DFT results

According to LDA, tetragonal CaAg2GaS4(100) surface in No. 121 (13.6 Å thick layer) has a vacuum work function of 6.30 eV.
At the r²SCAN level, tetragonal NiCu(001) surface in No. 141 (12.2 Å thick layer) (remark: doubtful) shows a vacuum work function of 4.82 eV.
At the SOGGA level, the (100) surface of InSnBi in I4mm (5.4 Å film) (remark: doubtful) shows a vacuum work function of 3.78 eV.
According to PBEsol, a (001) film of Ni4Au2Si7 (about 8 Å thick) has a vacuum work function of 5.05 eV.
At the LDA level, orthorhombic AuSnSb2(100) surface in No. 65 (8.8 Å thick layer) shows a vacuum work function of 4.73 eV.
At the r²SCAN level, a (110) film of Fe5O8 (about 10 Å thick, with S for the outermost O) (remark: doubtful) shows a vacuum work function of 6.26 eV.
According to HSE06, rhombohedral Ti4Ir2Co(0001) surface in No. 166 (13.8 Å thick layer) has a vacuum work function of 3.13 eV.
According to HSE12, hexagonal LuIrSn(10-10) surface in No. 189 (19.3 Å thick layer) has a vacuum work function of 3.85 eV.